{"compound": "Cu4CaSi3", "space_group": "P4/mmm", "method": "r2SCAN meta-GGA", "Ca-3d N(E_F) per eV per Ca atom": 0.31, "Cu-3d N(E_F) per eV per Cu atom": 0.14, "Si-3p N(E_F) per eV per Si atom": 0.45}
{"compound": "ordered Ba0.5Ca1.5Zn", "space_group": "P4mm", "method": "r2SCAN meta-GGA", "Ba-5d N(E_F) per eV per Ba atom": 1.10, "Ca-3d N(E_F) per eV per Ca atom": 0.60, "Zn-3d N(E_F) per eV per Zn atom": 0.005}
{"compound": "NbVMo3", "space_group": "Cmcm", "method": "r2SCAN meta-GGA", "Nb-4d N(E_F) per eV per Nb atom": 0.46, "V-3d N(E_F) per eV per V atom": 0.52, "Mo-4d N(E_F) per eV per Mo atom": 0.44}
{"compound": "SnAg5", "space_group": "C2", "method": "r2SCAN meta-GGA", "Ag-4d N(E_F) per eV per Ag atom": 0.043, "Sn-5s N(E_F) per eV per Sn atom": 0.075, "Sn-5p N(E_F) per eV per Sn atom": 0.44}
{"compound": "Rh3Sc", "space_group": "Pm-3m", "method": "r2SCAN meta-GGA", "Sc-3d N(E_F) per eV per Sc atom": 0.43, "Rh-4d N(E_F) per eV per Rh atom": 0.82}
{"compound": "Ag8In", "space_group": "I4/mmm", "method": "r2SCAN meta-GGA", "Ag-4d N(E_F) per eV per Ag atom": 0.042, "In-5s N(E_F) per eV per In atom": 0.12, "In-5p N(E_F) per eV per In atom": 0.59}
{"compound": "La5Ir2Au", "space_group": "I4/mcm", "method": "r2SCAN meta-GGA", "La-5d N(E_F) per eV per La atom": 1.25, "La-4f N(E_F) per eV per La atom": 0.13, "Ir-5d N(E_F) per eV per Ir atom": 0.26, "Au-5d N(E_F) per eV per Au atom": 0.072}
{"compound": "Pt2Pd5Ti5", "space_group": "C2/m", "method": "r2SCAN meta-GGA", "Ti-3d N(E_F) per eV per Ti atom": 1.24, "Pd-4d N(E_F) per eV per Pd atom": 0.23, "Pt-5d N(E_F) per eV per Pt atom": 0.22}
{"compound": "ScRuCuGa", "space_group": "F-43m", "method": "r2SCAN meta-GGA", "Sc-3d N(E_F) per eV per Sc atom": 0.55, "Ru-4d N(E_F) per eV per Ru atom": 0.74, "Cu-3d N(E_F) per eV per Cu atom": 0.15, "Ga-4s N(E_F) per eV per Ga atom": 0.046, "Ga-4p N(E_F) per eV per Ga atom": 0.40}
{"compound": "Sn8Au2Pt", "space_group": "C2/m", "method": "r2SCAN meta-GGA", "Pt-5d N(E_F) per eV per Pt atom": 0.15, "Au-5d N(E_F) per eV per Au atom": 0.060, "Sn-5s N(E_F) per eV per Sn atom": 0.059, "Sn-5p N(E_F) per eV per Sn atom": 0.42}
{"compound": "PdAg2GeSe4", "space_group": "I-4", "method": "r2SCAN+rVV10", "Ag-4d N(E_F) per eV per Ag atom": 0.24, "Pd-4d N(E_F) per eV per Pd atom": 1.64, "Ge-4s N(E_F) per eV per Ge atom": 0.034, "Ge-4p N(E_F) per eV per Ge atom": 0.097, "Se-4p N(E_F) per eV per Se atom": 0.84}
{"compound": "NiYb3", "space_group": "Pnma", "method": "r2SCAN meta-GGA", "Yb-5d N(E_F) per eV per Yb atom": 0.39, "Yb-4f N(E_F) per eV per Yb atom": 0.62, "Ni-3d N(E_F) per eV per Ni atom": 0.26}